Computed values

Within HSE06, LiAgPb<sub>2</sub>I<sub>6</sub> (lithium silver lead iodide) (No. 146) (under 4 GPa) is found to have a volume of 33.1 Å³/atom. Within r2SCAN+D3(BJ)-ATM, Ge2 La1 O8 Ta1 (No. 82) is found to have a calculated band gap of 3.67 eV. Within rVV10, BrCl (Cmcm) (+0.5% biaxial strain in the (100) plane) (remark: doubtful: it relaxed to a cell whose proportions differ from the given one's by over 8%) is found to have an energy relative to the unstrained cell of 0.163 meV/atom and a mean in-plane stress, positive in tension of 0.209 GPa. intermetallic CaAl<sub>2</sub>Ga<sub>4</sub> (No. 139) was studied in HSE06, where its calculated band gap equals 0.00 eV. intermetallic BaZnGa (No. 44) was studied in r2SCAN, where its electron-phonon coupling constant λ equals 0.583 and its electrons' mean free path at 300 K equals 4.476 nm. Within TPSSh, Al1 Cu1 S1 Te1 (No. 24) is found to have a calculated smallest direct gap of 1.535 eV. Within PBEsol, intermetallic Ca<sub>2</sub>Cu<sub>3</sub>Ga (No. 8) is found to have a bulk modulus of 65 GPa. Within PBEsol, Br1 I5 Na1 Rb2 Rh1 (No. 8) is found to have a formation energy of -1.15 eV/atom. Within r2SCAN0, CdSnF<sub>6</sub> (cadmium tin fluoride) (No. 225) is found to have a calculated band gap of 7.29 eV. intermetallic Ir<sub>5</sub>Pt<sub>3</sub> (No. 123) (under 7.5 GPa) was studied in HSE06, where its density of states within about 0.2 eV of the Fermi level equals 0.940 states/eV per atom. Mg2Cd3S3Se2 (R3m) (-3% biaxial strain in the (0001) plane) was studied in HSE06, where its volume equals 24.8 Å³/atom. In2 O1 Te2 (No. 109) was studied in PBEsol (remark: doubtful), where its hole mass (harmonic mean over directions) equals 0.175 m_e.